First-principles data

hybrid DFT (HSE06) run on diamond cubic Si (space group Fd-3m), Ga on Si's site next to Te on Si's site, net spin 0 μB at charge +1 and 1 μB at charge 0 (remark: depends on the cell's size; such barriers missed their lab check, and real ones can be far lower) finished: classical barrier for electron capture at charge state +1 (configuration-coordinate diagram) = 0.03 eV, Marcus barrier height for electron trapping at the defect with charge +1 = 0.02 eV